Simulation summary

C at the Σ5 (001) twist grain boundary in bcc W, interstitial, 1.0 solute atoms per nm² by PBEsol with spin–orbit coupling + Landauer transport (remark: the same calculation in r2SCAN missed its lab check on pure metals' clean boundaries; may not be converged) -> change in specific resistance relative to the clean grain boundary -0.32 fΩ m², AR 1.93 fΩ m², mean electron reflectivity 61.1 %, Landauer conductance per unit area 0.3170 ×10¹⁵ S/m²
Mg-doped Σ7 (321)[-111] symmetric tilt grain boundary of fcc Ir, taking the place of iridium atoms, 3.62 solute atoms per square nanometre by PBEsol with spin–orbit coupling + Landauer transport (remark: the same calculation in r2SCAN missed its lab check on pure metals' clean boundaries; the solute changed the boundary's structure; may not be converged) -> change in specific resistance relative to the clean grain boundary 0.152 fΩ m², AR 0.895 fΩ m², mean electron reflectivity 63.1 %, Landauer conductance per unit area 0.7049 ×10¹⁵ S/m²
Sn at the Σ9 (221)[1-10] symmetric tilt grain boundary in bcc Mo, substituting for Mo, 1.12 solute atoms per nm² by PBEsol + Landauer transport (remark: the same calculation in r2SCAN missed its lab check on pure metals' clean boundaries; may not be converged) -> change in specific resistance relative to the clean grain boundary -0.007 fΩ m², AR 0.839 fΩ m², mean electron reflectivity 50.9 %, Landauer conductance per unit area 0.6075 ×10¹⁵ S/m²
fcc Rh Σ9 (114)[1-10] symmetrical tilt grain boundary containing N, interstitial, 3.26 solute atoms/nm² by r2SCAN + Landauer transport (remark: this method missed its lab check on pure metals' clean boundaries; may not be converged) -> change in specific resistance relative to the clean grain boundary 0.163 fΩ m², AR 0.573 fΩ m², mean electron reflectivity 57.5 %, Landauer conductance per unit area 1.005 ×10¹⁵ S/m²
θ-CuAl2 (211) twin boundary with Ag replacing Al, 2.71 solute atoms/nm² by r2SCAN + Landauer transport (remark: this method missed its lab check on pure metals' clean boundaries; may include another fault beside the boundary; may not be converged) -> change in specific resistance relative to the clean grain boundary 0.277 fΩ m², AR 1.19 fΩ m², mean electron reflectivity 53.1 %, Landauer conductance per unit area 0.4460 ×10¹⁵ S/m²
Sn substituting for Al at the Σ3 (111)[1-10] symmetric tilt grain boundary in CsCl-type NiAl, 1.76 solute atoms per nm² by LAK + Landauer transport (remark: the same calculation in r2SCAN missed its lab check on pure metals' clean boundaries; may not be converged) -> change in specific resistance relative to the clean grain boundary 0.002 fΩ m², AR 0.720 fΩ m², mean electron reflectivity 43.7 %, Landauer conductance per unit area 0.6073 ×10¹⁵ S/m²
Ti in fcc Cu (at the Σ5 (001) twist GB), taking the place of copper atoms, 3.13 solute atoms per square nanometre by PBEsol + Landauer transport (remark: the same calculation in r2SCAN missed its lab check on pure metals' clean boundaries; what a magnetic solute adds depends strongly on the functional; the functionals differ on the solute's moment; may not be converged; its magnetic state is unsure) -> change in specific resistance relative to the clean grain boundary 0.552 fΩ m², AR 0.712 fΩ m², mean electron reflectivity 44.1 %, Landauer conductance per unit area 0.6198 ×10¹⁵ S/m²
Zn substituting for Sc at the Σ5 (310)[001] symmetric tilt grain boundary in L12 Al3Sc, 1.89 solute atoms per nm² by PBEsol + Landauer transport (remark: the same calculation in r2SCAN missed its lab check on pure metals' clean boundaries; may not be converged) -> change in specific resistance relative to the clean grain boundary -0.14 fΩ m², AR 1.62 fΩ m², mean electron reflectivity 48.4 %, Landauer conductance per unit area 0.2998 ×10¹⁵ S/m²
Mg at the Σ19 (331)[1-10] symmetric tilt grain boundary in fcc Al, substituting for Al, 5.75 solute atoms per nm² by PBEsol + Landauer transport (remark: the same calculation in r2SCAN missed its lab check on pure metals' clean boundaries; may not be converged) -> change in specific resistance relative to the clean grain boundary 0.128 fΩ m², AR 0.466 fΩ m², mean electron reflectivity 40.4 %, Landauer conductance per unit area 0.8667 ×10¹⁵ S/m²
RuAl (CsCl-type) Σ7(321)[-111] STGB with Mn substituted for Al, 3.0 solute atoms/nm² by r2SCAN + Landauer transport (remark: this method missed its lab check on pure metals' clean boundaries; the solute hardly binds there; the solute's site lies off the boundary plane; what a magnetic solute adds depends strongly on the functional; may not be converged) -> change in specific resistance relative to the clean grain boundary 0.44 fΩ m², AR 1.56 fΩ m², mean electron reflectivity 68.1 %, Landauer conductance per unit area 0.4366 ×10¹⁵ S/m²
tin at a Σ7 (0001) twist boundary in hexagonal close-packed ruthenium, taking the place of ruthenium atoms, 2.26 solute atoms per square nanometre by r2SCAN + Landauer transport (remark: this method missed its lab check on pure metals' clean boundaries; the solute changed the boundary's structure; may not be converged) -> change in specific resistance relative to the clean grain boundary 0.312 fΩ m², AR 0.939 fΩ m², mean electron reflectivity 61.3 %, Landauer conductance per unit area 0.6527 ×10¹⁵ S/m²